Calculated properties

Formula	Symmetry	Case	Theory	Cell volume per atom [Å³/atom]
AuPd₂	Fm3̄m, no. 225	-	PBEsol	18.5
AgCu₂SbTe₄	I4̄2m, no. 121	(110) biaxial strain, ε = +0.75%	HSE06	30.1
CaScZn₄	F4̄3m, no. 216	-	LDA	16.7
Ti₃Ta	Cmcm, no. 63	-	HSE06	17.4